compound & system & theory & remark & harmonic wavenumber [cm-1] & harmonic wavenumber with D in place of H [cm-1] \\
\hline
alpha-cristobalite SiO$_{2}$ (101) surface carrying 4.9 × 10¹⁴ single silanols/cm² & band of the symmetric Ga-C stretch of CH3 bonded to Ga (one mode per cell) at the reacting site after the step Hf-O-H* + GaMe3 → Hf-O-GaMe2* + CH4 (earlier: HfCl4 binds at O-H and loses Cl as HCl, then H2O replaces the grafted group's Cl with OH, releasing HCl (three times)), slab model with a cell area of 1.6 nm² & r2SCAN+rVV10 & such values missed their lab check in r2SCAN+rVV10; the product may have lower forms & 542 & 493 \\